reaction Rh(acac)3* → Rh(CH3C(O)CHC(CH2)O)(acac)2* + H* on Rh(111) precovered with 5.1 O per nm², 1.57 nm² cell, acac: acetylacetonate / harmonic transition-state theory on RPBE//rev-vdW-DF2 (remark: any barrier to entering the layer is left out; may be too fast, as any rise to the separated fragments isn't counted) / log₁₀ of the reaction probability per gas-surface collision at 300 °C, without blocking by the layer: -38.8
bixbyite In2O3 (space group Ia-3), interstitial Mg / r²SCAN with HSE06 band edges (remark: a further charge may be stable; a lower state may be missing) / max. stable charge state q: 2 e / lowest stable charge state q: 0.00 e
a-InGaO (In:Ga = 1:1), O atom (bonded to 4 In; to 3 In without the defect; 2.98 Å from the defect) at an O vacancy holding one H (charge +1; as H on metal; the missing O was bonded to 1 In and 2 Ga; nearest metals Ga at 1.7 Å, In at 2.2 Å, Ga at 2.8 Å, In at 3.4 Å and Ga at 3.6 Å) / DFT-r2SCAN (remark: not checked against measurements; a learned potential made the glass; includes a lasting rearrangement of the glass; without the cell's charged background, about 0.2 eV higher per unit of positive charge; with the core hole its sign may differ) / O 1s binding energy shift in the initial-state approximation, relative to the O mean in the pristine film: -0.07 eV / change in the atom's initial-state O 1s binding energy on introducing the defect: 0.30 eV
InGaZnO4 (amorphous), O atom (neighbours Ga at 1.76 Å (which has 4 O), In at 1.99 Å (4 O); 3.55 Å from the defect) at an O vacancy holding one H (charge -1; as H on metal; the missing O was bonded to 2 In and 1 Zn; nearest metals In at 1.9 Å, Zn at 2.2 Å, In at 2.2 Å, Ga at 3.3 Å and Ga at 3.6 Å) / DFT-r2SCAN (remark: such values missed their lab check; a learned potential made the glass; it may ionize in a larger cell; metals trap two of the electrons, and in HSE06 such forms are almost never as stable as charge +1; includes a lasting rearrangement of the glass) / ¹⁷O QCC (C_Q): 5.48 MHz / asymmetry η_Q of the quadrupole coupling tensor: 0.69
bare Mo(110), reaction Ru(dmpd)2 → C14H21Ru* + H* (by C-H scission; Ru(dmpd)2 = bis(2,4-dimethylpentadienyl)ruthenium), 1.12 nm² cell, gas at 10 Pa / transition-state theory on rev-vdW-DF2//r²SCAN+rVV10 (remark: this method missed its lab check on sticking probabilities) / log10 k_r (reverse reaction, k_r in s⁻¹) at 250 °C: -2.4 / log10 of the reactive sticking coefficient at 250 °C: 0.0
NiAl (space group Pm-3m), free-standing 0.72 nm thick (100) film, 5 atomic layers, both faces Al-terminated, with 6.1 N atoms/nm² adsorbed in an ordered layer on the top face, 300 K, current along [011] / PBEsol on rescaled r²SCAN geometries (remark: not checked against measurements) / ballistic conductance per unit width: 7.70 G₀/nm / area-normalized ballistic conductance: 0.834 ×10¹⁵ S/m² / bulk-normalized ballistic conductance per area: 0.809 / electrical conductivity normalized to the bulk value for the same constant relaxation time: 0.689
c-BN, C-on-B substitution, charge 0, spin 1/2, about C3v symmetry, nucleus: N with 4 B at 1.55 to 1.57 Å, 2.95 Å from the atom with the most spin, mean of 3 alike / r²SCAN on HSE06 geometries (remark: this charge is never the stable one; in a test radical the isotropic part was over 25% off the all-electron value) / ¹⁴N Fermi contact hyperfine constant: 3.25 MHz / dipolar hyperfine coupling T of ¹⁴N (A∥ = A_iso + 2T): 0.15 MHz
an isolated pair of neutral Zn and Xe atoms, lowest electronic state found, spin-unrestricted / scalar-relativistic r²SCAN (remark: spin-contaminated, so the true ground state's may differ) / 2M_S at R = 0.6 Å: 0.00
wurtzite AlN (space group P63mc), Cl-on-N substitution, charge -1, spin 1/2, about Cs symmetry, nucleus: Al with 4 N at 1.92 to 2.03 Å, 2.69 Å from the atom with the most spin / DFT-HSE06 (remark: the isotropic part lacks core polarization) / aluminum-27 A-tensor principal value closest to zero: -24.9 MHz / intermediate-magnitude principal value of the ²⁷Al hyperfine tensor: -25.5 MHz / largest-magnitude principal value of the ²⁷Al hyperfine tensor: -32.6 MHz
amorphous SiO2 film surface with an areal OH density of 4.1/nm², reaction Mo(CO)6 → Mo(CO)5* + CO at a full inhibitor layer of butylphosphonic acid (bound by BuPO3H2 + OH* → PC4H10O3* + H2O; 3.4 per nm²), less one molecule per cell,, 1.45 nm² cell / optB88-vdW//r²SCAN+rVV10 (remark: not checked against measurements; one patch of a glass that a learned potential made; the slab has a lower form) / reaction energy to the adsorbed products, relative to the separated reactants: 0.59 eV / energy of the separated products relative to the separated reactants: 0.80 eV
the transition state of the gas-phase reaction Si(OCH3)3(CH2CH2CH3) + Si(CH3)(OSiH3)3 → Si(CH3)(OCH3)2(CH2CH2CH3) + Si(OCH3)(OSiH3)3, singlet path; second reactant: a molecular model of a methyl; surface modeled: a low-k organosilicate / ωB97X-D3(BJ) / length of the developing silicon–oxygen bond: 1.79 Å / Mayer bond index for the forming Si-O bond: 0.77
2H-MoS2 (P63/mmc) with V on 12.5% of the Mo sites (2.3×10²¹ cm⁻³), bulk layered crystal, periodic array of neutral dopants, at the undoped r2SCAN+rVV10 lattice, no spin-orbit coupling / LAK on r²SCAN+rVV10 geometries (remark: the same calculation in HSE06 missed its lab check) / computed bandgap shift upon doping, measured between the host-like band edges: -0.158 eV
one indium atom on free-standing monolayer 1H-MoSe2 with oxygen in place of one selenium of the upper face, where it lands from above / r²SCAN+rVV10 (remark: the spin state depends on the k-mesh) / Hirshfeld spin population of In, N↑ − N↓: 0.00 Bohr magnetons / net spin moment: 1 Bohr magnetons
gaseous AlF(OH)2, name: fluorodihydroxoaluminium / ωB97X-D3(BJ) / ZPE correction: 0.824 eV / minimum harmonic frequency ω_min: 223 1/cm / highest normal-mode frequency (harmonic): 3969 1/cm
organosilicate glass (SiCOH) with CH2 as a quarter of its bridges (modelled as Si32C16O48H32), reaction Si-C + NH3 → Si-NH2 + H-C of one molecule with one Si-C bond, at one 1.88 Å bond picked for a low transition state, with the attacked Si bonded to 1 O and 3 C, and the leaving C to 2 H and 2 Si at angles of 103°, 112° and 120° to the bond / PBE0-D3(BJ) on r²SCAN+rVV10 geometries (remark: the same calculation in r2SCAN+rVV10 missed its lab check on reaction energies; the glass is a bond-switching model) / ΔE_rxn (vs. free molecule + empty glass, negative = favourable): -0.38 eV
the gas-phase protolysis Nb(CH3)3Cl2 + HCl → Nb(CH3)2Cl3 + CH4 / transition-state theory with Eckart tunneling on ωB97M-V//ωB97X-D3(BJ) (remark: this method missed its lab check on rates) / decadic logarithm of the fraction of reactive collisions in the infinite-pressure limit at 100 °C: -10.2 / decadic logarithm of the fraction of reactive collisions in the infinite-pressure limit at 200 °C: -8.9 / decadic logarithm of the fraction of reactive collisions in the infinite-pressure limit at 300 °C: -8.0 / decadic logarithm of the fraction of reactive collisions in the infinite-pressure limit at 400 °C: -7.4
adsorbed SiFCH3 on the Si termination of C49-TiSi2(021) (indexed with a < c < b) / RPBE//rev-vdW-DF2 (remark: the same calculation in rev-vdW-DF2 missed its lab check) / formation energy referenced to gas-phase CH4, SiH4, HF and H2: -0.94 eV
amorphous oxide with a metal composition of In:Ga:Zn = 1:1:2, O atom (neighbours Ga at 1.91 Å (which has 4 O), Zn at 2.00 Å (4 O), In at 2.20 Å (6 O), In at 2.30 Å (4 O); 3.32 Å from the defect) at an O vacancy holding one H (charge 0; as H on metal; the missing O was bonded to 2 In and 2 Zn; nearest metals In at 1.9 Å, Zn at 2.0 Å, Zn at 2.2 Å, In at 2.7 Å and Zn at 3.5 Å) / DFT-r2SCAN (remark: not checked against measurements; a learned potential made the glass; this form is never the stable one in HSE06) / isotropic ¹⁷O hyperfine constant a_iso: -47.5 MHz / smallest-magnitude ¹⁷O A-tensor principal component: -39.8 MHz / ¹⁷O hyperfine coupling A_yy (intermediate-magnitude principal value): -39.9 MHz / largest-magnitude ¹⁷O A-tensor principal component: -62.9 MHz
short-circuited W(110)/Hf0.5Zr0.5O2(001)/W(110) capacitor with a polar Pca2_1 film, 8 cation planes thick, ordered alloy, bcc W strained to fit the film, abrupt single-domain model, polarization counted from cubic fluorite, with 1/2 O removed for each outermost cation at its top interface, polarized away from the top interface / spin-polarized r²SCAN+rVV10 on geometries relaxed without spin (remark: not checked against measurements; includes any change in the interface's reconstruction) / energy relative to the stoichiometric interface (O2 reference at 0 K, uncorrected): 4.48 eV per O removed
gas-phase dissociation Ge(OEt)⁻ → Ge + OEt⁻ / ωB97M-V//ωB97X-D3(BJ) (remark: not checked against measurements; an atom's spin-orbit lowering may be too small) / dissociation energy D_0: 2.67 eV
CO-covered Si-terminated Mo3Si(110), 1.35 nm² cell / optB88-vdW//rev-vdW-DF2 (remark: not checked against measurements) / average E_ads at 0.7 adsorbates/nm², negative for exothermic adsorption: -1.66 eV / average E_ads at 3.0 adsorbates/nm², negative for exothermic adsorption: -1.67 eV / average E_ads at 5.9 adsorbates/nm², negative for exothermic adsorption: -1.64 eV / average E_ads at 11.8 adsorbates/nm², negative for exothermic adsorption: -1.10 eV
T-phase (P42/nmc) HfO2 (101) film with 5 layers of metal ions and vacuum on both sides, indexed on a 3.6 × 3.6 × 5.2 Å cell, with 3 NH3 taken up on each face per 45 Å² cell / r²SCAN+rVV10 (remark: not checked against measurements; it may have no barrier to the lower form; only metastable) / CN_eff (cation layer 1 from the surface, two-face average): 6.5 / CN_eff (cation layer 2 from the surface, two-face average): 6.6 / CN_eff (cation layer 3 from the surface, two-face average): 6.5
the gas-phase ion-pair formation e⁻ + InMe2(OH2) → InMe(OH2)⁺ + CH3⁻ + e⁻ / ωB97M-V//ωB97X-D3(BJ) (remark: not checked against measurements) / thermochemical reaction threshold ΔE(0 K): 7.93 eV
otherwise chlorine-covered silicon (001)-(2×1) surface, reaction SiCl2(g) → SiCl2* (addition to dangling bonds; the Si atom bridges the two sites) at the two atoms of one dimer (bare Si and bare Si), 2.36 nm² cell / rev-vdW-DF2//r²SCAN+rVV10 (remark: r2SCAN+rVV10 missed its lab check on barriers; a barrierless path may exist; a lower path may exist; the saddle may be that of another motion) / E_a (relative to the adsorbed state): 0.15 eV / TS energy vs. separated reactants: -1.27 eV / reverse activation energy: 0.87 eV
amorphous In-Zn oxide (In:Zn = 1:3), O atom (bonded to 1 In and 3 Zn at 1.96 to 2.13 Å) (the higher in coupling of 2 such), defect-free, quenched sample 4 / LAK on r²SCAN geometries (remark: such values missed their lab check; a learned potential made the glass) / ¹⁷O QCC (C_Q): 2.63 MHz
bromellite (BeO), defect pair of a B-on-Be substitution and a H interstitial defect, charge -2, C1 symmetry, atom: the defect's B, with 1 H, 2 O and 2 Be as neighbours / DFT-r2SCAN / highest local vibrational mode (LVM) frequency with only this atom allowed to move: 1067 1/cm / ν̃_E (intermediate-stiffness axis, all other atoms fixed): 833 1/cm / lowest vibrational wavenumber from the single-atom partial Hessian (all other atoms frozen): 609 1/cm
gaseous MoSCl4⁻, doublet, anion of: tetrachlorosulfidomolybdenum / ωB97X-D3(BJ) / internuclear separation R(Mo–S): 2.058 Å / r(Mo-Cl) (center to ligand): 2.336 Å / smallest Cl–Mo–Cl bond angle: 86 degrees / maximum bond angle θ(Cl-Mo-Cl): 148 degrees / θ_Cl-Mo-S: 106 degrees
O vacancy in a sandwich of monoclinic HfO2(001) between TaC(001) electrodes, 4.7 Å from the electrode's outer plane at interface 2, in the monoclinic HfO2, at a site bonded to 3 Hf, 7.5×10¹³ per cm² / DFT-r2SCAN (remark: one site in one model; not checked against measurements) / defect formation energy at the electrode Fermi level, referenced to O2 molecules: 6.00 eV / energy change on transferring O from this site to an interstitial site within the gate metal (negative if favorable): 7.21 eV / energy change on transferring O from this site to a pre-existing C vacancy in the gate metal (negative if favorable): 3.17 eV / reaction energy for moving this site's oxygen atom to the nearer interface (negative = exothermic): 1.11 eV
hcp Ru(0001) / melt-quenched TiN (thickness ≈ 15 Å) / hcp Ru(0001) trilayer, the lowest in energy of 3 small samples, listed from the bottom up, close-packed rows parallel / PBEsol + Landauer transport (remark: the same calculation in r2SCAN missed its lab check on sharp joins of pure metals; a learned potential made the glass) / specific resistance (resistance × area): 6.40 fΩ m² / mean electron reflection probability: 91.5 % / Landauer conductance per unit area: 0.1430 ×10¹⁵ S/m²
Cl adatom on Si-terminated NbSi2(10-12) / detailed balance with unit sticking on optB88-vdW//rev-vdW-DF2 (remark: the same calculation in rev-vdW-DF2 missed its lab check on binding energies) / log10(k_d/s⁻¹) for desorption at 200 °C: -24.2 / log10(k_d/s⁻¹) for desorption at 300 °C: -17.5 / log10(k_d/s⁻¹) for desorption at 400 °C: -12.7
NH2(a) → NH(a) + H(a) on the Pt(111) facet / r²SCAN+rVV10//rev-vdW-DF2 (remark: not checked against measurements) / reaction energy at infinite separation of the adsorbed species: -0.23 eV
LaCl3(10-10), reaction La* + 3 Cl* + 2 Hhfac(g) → La vacancy + LaCl(hfac)2(g) + 2 HCl(g) at a top La atom (originally bonded to 8 Cl), 1.96 nm² cell / r²SCAN+rVV10 (remark: this method missed its lab check on which materials etch) / energy change of the overall reaction per etched atom: 3.93 eV